DFT-LDA run on MgO6ReSr2 (space group Fm-3m), substitutional sulfur impurity at the oxygen site (S_O), 1 in 24 (remark: doubtful: it includes the strain energy of another functional's geometry) finished: substitution energy E_sub = 4.58 eV
WC run on silica (SiO2) (space group P1), substitutional boron impurity at the silicon site (B_Si) (site 1 of 4), 1 in 8 finished: net magnetic moment of the simulation cell (spin only) = 1 μ_B, maximum local spin moment = 0.337 μ_B
DFT (PBEsol) run on zinc silicate (Zn2SiO4) (space group Pbam) finished: static k value = 16.3; vs experiment: Zn2SiO4 (willemite, R-3): static permittivity = 6.6 (ceramic, microwave frequency)
PET-OMat-S (machine-learned potential) run on Sc2Ge2Te5 (space group P-3m1), Ga substituting for Ge, 1 in 8 (remark: doubtful: it includes the strain energy of another functional's geometry) finished: substitution energy E_sub = -0.76 eV